4H-silicon carbide, substitutional Te impurity at the C site (TeC), polytype 4H, cubic (k) C lattice site, charge state 0 by HSE06 (remark: from a small supercell, whose images affect the defect strongly) => radial distance R of the 2 nearest Si atoms from Te 2.33 Å, Te–Si stretching force constant for the 2 nearest Si neighbors 15.5 eV/Å², Te–Si distance (3rd nearest Si atom) 2.35 Å, Te–Si bond-stretching force constant k (3rd closest Si atom) 14.1 eV/Å², 4th shortest Te–Si interatomic distance 2.48 Å, Te–Si stretching force constant for the 4th nearest Si atom 7.4 eV/Å²
diamond cubic silicon (Fd-3m), substitutional Te dopant (TeSi), defect charge of +2 by HSE06 => radial distance R of the 4 nearest Si atoms from Te 2.60 Å, Te–Si stretching force constant for the 4 nearest Si neighbors 5.0 eV/Å²